Task: estimate the HSE06 trap levels in a multiphonon trap-assisted tunnelling and Tsu-Esaki device model result for threefold F in HfO2, 4.6 nm on 1.6 nm of SiO2 with a dipole of +0.2 V.
Answer: log10(J_gate in A/cm2) -6.03